Q: What does DFT-r2SCAN give for AlHf3C in No. 63?
A: The energy of formation is -0.7 eV per atom.

Q: What does DFT-r2SCAN give for In2SbSe in No. 123?
A: The energy of formation is -0.4 eV per atom.

Task: estimate the HSE06+D3 result for In2Sb4S9 in No. 165.
Answer: energy of formation -0.3 eV per atom

Q: What does r2SCAN+rVV10 give for elemental bismuth in No. 12?
A: The energy of formation is 0.1 eV per atom.

Q: What does DFT-r2SCAN give for AlNiO3 in No. 2?
A: The energy of formation is -2.1 eV per atom.

Q: What does r2SCAN+U give for gadolinium copper oxide in No. 139?
A: The energy of formation is -2.9 eV per atom.

Q: What does r2SCAN+rVV10 give for InSc3S6 in No. 146?
A: The energy of formation is -1.8 eV per atom.

Task: estimate the r2SCAN+U result for VMn2O5 in No. 12.
Answer: energy of formation -2.2 eV per atom

Task: estimate the r2SCAN+rVV10 result for zinc-blende beryllium polonide.
Answer: energy of formation -0.1 eV per atom

Task: estimate the r2SCAN+rVV10 result for Bi3SbS6 in P21/m.
Answer: energy of formation -0.4 eV per atom

Task: estimate the DFT-r2SCAN result for Fe12SiB5 in No. 71.
Answer: energy of formation -0.1 eV per atom

Q: What does DFT-HSE06 give for InCd2NaTe4 in No. 121?
A: The energy of formation is -0.6 eV per atom.